Simulation summary

Within r2SCAN+rVV10, the reaction O-H* + WF6 → O-WF5* + HF (first ligand exchange) on hydroxylated (101) surface of α-cristobalite SiO₂, 4.9 OH nm⁻², all single silanols (1.63 nm² cell) (remark: this method missed its lab check on barriers) is found to have a forward reaction barrier from the adsorbed state of 0.71 eV, a transition state energy with respect to the isolated reactants of 0.35 eV, an activation energy of the reverse reaction starting from the adsorbed products of 0.74 eV and an effective energy barrier including the desorption step (largest climb from any state to any later state) of 0.71 eV.
The etch step (*Si)GeHF2 → *SiF + GeHF(g) (GeHF leaving) on Si(111) with one H bonded to every outermost Si atom (1.15 nm² cell) was studied in rev-vdW-DF2//r2SCAN+rVV10 (remark: r2SCAN+rVV10 missed its lab check on barriers), where its forward activation energy equals 1.11 eV.
The reaction Ge2H6(g) + Cl* → GeH3* + GeH3Cl(g) (exchange with a surface group; the two bonds swap partners) at a surface Ge atom next to Ge on Cl-terminated Si(001)-(2×1) (2.36 nm² cell) was studied in rev-vdW-DF2//r2SCAN+rVV10 (remark: not checked against measurements), where its forward reaction barrier from the adsorbed state equals 1.98 eV, its transition state energy with respect to the isolated reactants equals 1.76 eV and its activation energy of the reverse reaction starting from the adsorbed products equals 1.91 eV.